Simulation summary

Crystal  Space group  Case  Functional  Result
(11-20) W<sub>3</sub>VCN<sub>3</sub> surface  P3m1  7.1 Å film  mBEEF  density of states N(E) averaged over approximately E<sub>F</sub> ± 0.2 eV 0.426 states/eV per atom
(001) Ga<sub>2</sub>Cu<sub>4</sub>Au<sub>5</sub> surface  C2/m  9.6 Å film  r2SCAN-L  density of states N(E) averaged over approximately E<sub>F</sub> ± 0.2 eV 0.338 states/eV per atom
ScZn2  P63/mmc  (10-10) surface, 4.5 Å film  r2SCAN+rVV10  density of states N(E) averaged over approximately E<sub>F</sub> ± 0.2 eV 0.856 states/eV per atom
Sr2Ca2Mg  I4/mmm  (110) surface, 14.7 Å film  rMGGAC  density of states N(E) averaged over approximately E<sub>F</sub> ± 0.2 eV 0.745 states/eV per atom
Rh  -  (0001) film, about 13 Å thick, with Ni for the outermost Rh  LDA  density of states N(E) averaged over approximately E<sub>F</sub> ± 0.2 eV 1.910 states/eV per atom; spin polarization P close to the Fermi level -16.78 %; largest on-site spin moment 0.646 μB
(100) InCuMg<sub>4</sub> surface  C2/c  7.6 Å film  GAM  density of states N(E) averaged over approximately E<sub>F</sub> ± 0.2 eV 0.541 states/eV per atom
Bi<sub>2</sub>Ni<sub>3</sub>Te<sub>2</sub>  -  (001) film, about 12 Å thick (on the ordered crystal's own axes)  v2-sregTM  density of states N(E) averaged over approximately E<sub>F</sub> ± 0.2 eV 0.604 states/eV per atom
La2NiGa6  Fm-3m  -  PBEsol  density of states N(E) averaged over approximately E<sub>F</sub> ± 0.2 eV 0.324 states/eV per atom; Voigt–Reuss–Hill shear modulus 43.47 GPa; Young's modulus (Voigt–Reuss–Hill average) 111.7 GPa; elastic tensor component C<sub>11</sub> 168.0 GPa; elastic tensor component C<sub>12</sub> 45.59 GPa; elastic tensor component C<sub>44</sub> 34.48 GPa
(110) Al<sub>2</sub>MnCr surface  P4mm  6.1 Å film  HSE06  density of states N(E) averaged over approximately E<sub>F</sub> ± 0.2 eV 0.254 states/eV per atom
Mg6Pt5Ag  P2/m  (001) surface, 20.5 Å film  HISS  density of states N(E) averaged over approximately E<sub>F</sub> ± 0.2 eV 0.232 states/eV per atom
In4SbSe3  I4/mmm  -  r2SCAN-L  density of states N(E) averaged over approximately E<sub>F</sub> ± 0.2 eV 0.372 states/eV per atom
SrSn2Ge2  -  (11-20) film, about 10 Å thick (on the ordered crystal's own axes), with Pb for the outermost Sn  LDA  density of states N(E) averaged over approximately E<sub>F</sub> ± 0.2 eV 0.545 states/eV per atom